Simulation summary

Task: estimate the PBE result for PdNi2Si6 in I4/mmm, No. 139 (at 4.5 GPa).
Answer: N(E) within ~0.2 eV of E_F 0.302 states/eV per atom

Q: What does PBE give for Cu2PI in R-3m, No. 166?
A: The N(E) within ~0.2 eV of E_F is 0.535 states/eV per atom and the avg. Fermi velocity v_F is 6.507 10⁵ m/s.

Task: estimate the r²SCAN result for MgAg2Al in Fm-3m, No. 225.
Answer: N(E) within ~0.2 eV of E_F 0.196 states/eV per atom and avg. Fermi velocity v_F 13.75 10⁵ m/s

Task: estimate the PBE result for Al2PBi in R3m (-0.75% biaxial strain in the (11-20) plane).
Answer: N(E) within ~0.2 eV of E_F 0.049 states/eV per atom, strain energy 1.047 meV/atom and average in-plane normal stress (+ tensile, − compressive) -0.847 GPa

Q: What does BLYP give for alpha′-CoFe?
A: The N(E) within ~0.2 eV of E_F is 0.794 states/eV per atom, the avg. Fermi velocity v_F is 3.703 10⁵ m/s, the spin polarization near the Fermi level is -61.93 % and the largest on-site spin moment is 2.806 μB.
In the lab, CoFe (Pm-3m) shows an ordered moment of 2.8 μB (for Fe, ordered alloy, approximate, neutron diffraction and magnetization).

Q: What does PBEsol give for FeRuCo2Ni2 in Pm, No. 6 (+2% uniaxial strain along [010])?
A: The N(E) within ~0.2 eV of E_F is 1.396 states/eV per atom, the spin polarization near the Fermi level is -25.71 % and the largest on-site spin moment is 2.370 μB.

Task: estimate the LDA result for CdI2-type TiTe2 (at 4 GPa).
Answer: N(E) within ~0.2 eV of E_F 0.481 states/eV per atom and avg. Fermi velocity v_F 4.813 10⁵ m/s

Q: What does LDA give for khatyrkite (Al2Cu) (at 3 GPa)?
A: The N(E) within ~0.2 eV of E_F is 0.332 states/eV per atom.

Task: estimate the LDA result for SbB3N4 in Pmm2, No. 25 (on the lattice of AlB3N4).
Answer: N(E) within ~0.2 eV of E_F 0.345 states/eV per atom

Q: What does PBEsol give for Mg3Pd3As4 in P-43m, No. 215 (-0.8% uniaxial strain along [111])?
A: The N(E) within ~0.2 eV of E_F is 0.535 states/eV per atom, the strain energy is 0.212 meV/atom and the axial stress under uniaxial loading (tensile positive) is -0.408 GPa.

Task: estimate the PBE result for Pb2BiTaO6 in P4/mmm, No. 123.
Answer: N(E) within ~0.2 eV of E_F 0.173 states/eV per atom

Q: What does PBE give for ScCu2 in I4/mmm, No. 139?
A: The N(E) within ~0.2 eV of E_F is 0.382 states/eV per atom and the avg. Fermi velocity v_F is 5.020 10⁵ m/s.

Task: estimate the PBEsol result for Nb2CN in P3m1 (+3.6% uniaxial strain along [1-100], other dimensions held).
Answer: N(E) within ~0.2 eV of E_F 0.695 states/eV per atom, avg. Fermi velocity v_F 3.678 10⁵ m/s, strain energy 11.71 meV/atom and axial stress under uniaxial loading (tensile positive) 7.997 GPa

Q: What does GFN1-xTB (tight binding) give for ZrPt2Se6 in P-3m1, No. 164 (-2% uniaxial strain along [1-100]) (remark: doubtful: it relaxed to a cell whose proportions differ from the given one's by over 8%)?
A: The N(E) within ~0.2 eV of E_F is 0.505 states/eV per atom, the strain energy is 0.590 meV/atom and the axial stress under uniaxial loading (tensile positive) is -1.916 GPa.

Q: What does PBEsol give for LaB6 in Pm-3m?
A: The N(E) within ~0.2 eV of E_F is 0.135 states/eV per atom.

Task: estimate the r2SCAN+rVV10 result for NiCo2S4 in C2/m, No. 12.
Answer: N(E) within ~0.2 eV of E_F 0.477 states/eV per atom

Task: estimate the WC result for AgNiCuBi in P3m1, No. 156 (on the lattice of AgAuCuBi).
Answer: N(E) within ~0.2 eV of E_F 0.486 states/eV per atom

Task: estimate the r²SCAN result for TiMo in Cmmm, No. 65.
Answer: N(E) within ~0.2 eV of E_F 1.125 states/eV per atom and avg. Fermi velocity v_F 4.563 10⁵ m/s

Task: estimate the revPBE result for PdAl2Si2 in P-3m1, No. 164.
Answer: N(E) within ~0.2 eV of E_F 0.303 states/eV per atom

Q: What does PBE give for Fe3Cu3Se4 in Cm, No. 8?
A: The N(E) within ~0.2 eV of E_F is 0.665 states/eV per atom, the spin polarization near the Fermi level is -30.22 % and the largest on-site spin moment is 2.279 μB.

Q: What does TPSS give for CaZrP2 in R-3m?
A: The N(E) within ~0.2 eV of E_F is 0.146 states/eV per atom.

Q: What does PBEsol give for TiW4 in R-3m?
A: The N(E) within ~0.2 eV of E_F is 0.430 states/eV per atom.

Task: estimate the vdW-DF2 result for ordered Hf0.25Zr0.5Ti0.25Si in Pm, No. 6 (+1% biaxial strain in the (001) plane).
Answer: N(E) within ~0.2 eV of E_F 0.299 states/eV per atom, strain energy 2.439 meV/atom and average in-plane normal stress (+ tensile, − compressive) 2.198 GPa

Q: What does PBE give for B2 PdIn (at 6 GPa)?
A: The N(E) within ~0.2 eV of E_F is 0.350 states/eV per atom and the avg. Fermi velocity v_F is 9.979 10⁵ m/s.